Computed values

Calculations on Al7 Au2 Y3 (R-3m) with r²SCAN yield a mean atoms-in-molecules (AIM) charge on Y of 1.50 e, a mean atoms-in-molecules (AIM) charge on Au of -2.32 e and a mean atoms-in-molecules (AIM) charge on Al of 0.02 e.

With r²SCAN, we obtain for Al6 Zn7 (R-3m) an E_form of 0.09 eV atom⁻¹.

Calculations on Cs4PoO4 (P-1) with HSE yield a calculated smallest direct band-gap energy Eg,dir of 3.27 eV, a calculated electronic band gap Eg with SOC included of 3.16 eV and a calculated min. direct gap (incl. SOC) of 3.18 eV.

With r²SCAN, we obtain for Al8 Mg1 Pd6 (R-3) (remark: metallic, and in good metals electrons carry most of the heat) a B/G of 2.01, a longitudinal sound velocity of 6.04 km s⁻¹, a speed of sound (transverse waves) of 3.31 km s⁻¹, a mean acoustic wave velocity of 3.69 km s⁻¹, a θ_Debye of 434 K and a minimum lattice thermal conductivity of 1.1 W m-1 K-1.

With r²SCAN, we obtain for Al1 S6 Ti3 (C2/c) an E_form of -1.48 eV atom⁻¹.

Calculations on C₁₅H₁₈N₂O₄ (P-1) with r2SCAN+rVV10 yield a nitrogen 2p occupation number per atom of 3.4 and an occupied N 2p band center relative to the valence band maximum of -4.16 eV.

With r²SCAN, we obtain for C1 Nb1 Sc1 Sn1 (P-6m2) a mean atoms-in-molecules (AIM) charge on Sc of 1.57 e, a mean atoms-in-molecules (AIM) charge on Nb of 1.30 e, a mean atoms-in-molecules (AIM) charge on Sn of -0.86 e and a mean atoms-in-molecules (AIM) charge on C of -2.01 e.

With r²SCAN, we obtain for Ga3 Sc1 Ti3 (P6₃/m) a Ti quadrupolar coupling constant CQ (absolute value) of 13.0 MHz, a highest pure quadrupole resonance frequency of titanium of 2.79 MHz, an EFG Vzz (Ga) of 5.27 ×10²¹ V/m², an asymmetry parameter of the electric field gradient at Ga of 0.57, a Ga quadrupolar coupling constant CQ (absolute value) of 21.8 MHz and a highest pure quadrupole resonance frequency of gallium of 11.5 MHz.

Calculations on Ag2 Br6 Cs2 Sr1 (C2/m) with r2SCAN+rVV10 yield an energy above the ground-state hull of 65 meV/atom, an atomization energy per atom of 3.22 eV atom⁻¹ and a mass density of 4.30 g/cm³.

Calculations on Al1 La3 Mg2 (P-3m1) with r²SCAN yield a bulk modulus of 38 GPa.

With r2SCAN+U, we obtain for O6 Ta1 Ti1 V2 (P1) a stiffness coefficient c45 of -0.9 GPa, a stiffness coefficient c46 of 6.2 GPa and a stiffness coefficient c56 of 22.4 GPa.

With r²SCAN, we obtain for Bi17 O43 P5 Pb5 (Cm) a P–O nearest-neighbor distance of 1.53 Å, a Bi–O nearest-neighbor distance of 2.07 Å and a Pb–O nearest-neighbor distance of 2.32 Å.